DFT results

At the r²SCAN level, Li₆Mg₂SnS₆ (space group R3̄, rhombohedral) shows a volume per atom of 17.3 A^3/atom.